Calculated properties

We ran r²SCAN+rVV10 with PBEsol's Born charges and ε∞ on rutile TiO2 ((111) film biaxially strained by -2%, C2/m structure, indexed on the parent rutile cell with a ≤ b, single domain, clamped at constant strain, 0 K) (remark: this method missed its lab check; functionals disagree on whether it's polar; undoped rutile TiO2 comes out much too soft) and found that its effective out-of-plane k value over ±1 MV/cm is 266, its out-of-plane ΔP at 1 MV/cm is 23.44 μC/cm2 and its dielectric energy storage density under a field of 1 MV/cm perpendicular to the film is 8.60 J/cm³.
We ran r2SCAN on K4Au7Ge2 in R-3m (r2SCAN structure) and found that its v_F (Fermi-surface average) is 5.84 ×10⁵ m/s.
When C at the O position in α-Ga2O3 (defect charge +4, off-center C resembling an interstitial next to a vacancy, scattering by free carriers excluded, 1e20 defects per cm³, mean over crystal directions) is calculated with HSE06 (partly with r²SCAN force constants) + T-matrix and Boltzmann transport (remark: the same calculation in r2SCAN missed its lab check on dopants that give free carriers; the defect's scattering is probably a little low), the 200 K lattice thermal conductivity is 12.3 W m⁻¹ K⁻¹, the 400 K lattice thermal conductivity is 7.28 W m⁻¹ K⁻¹ and the 600 K lattice thermal conductivity is 5.38 W m⁻¹ K⁻¹.
We ran r²SCAN with semicore states on an In atom (bonded to 5 O at 2.07 to 2.32 Å) in amorphous multicomponent oxide with In, Ga and Zn cations in a mole ratio of 3:1:1 (no defects, quench #4) (remark: such values missed their lab check, which had only other elements; a learned potential made the glass; the sign means little, as η is near 1) and found that its C_Q (e²qQ/h) of ¹¹⁵In is 218 MHz.